DFT results

r²SCAN gives tetragonal Ca$_{4}$La$_{4}$IrRu (#139) (remark: doubtful: the cell and its end members may not have kept one structure) an energy of mixing ΔE$_{mix}$ (reference states: Ca$_{2}$La$_{2}$Ru and Ca$_{2}$La$_{2}$Ir, both in space group P4/mmm) of 5.403 meV atom⁻¹.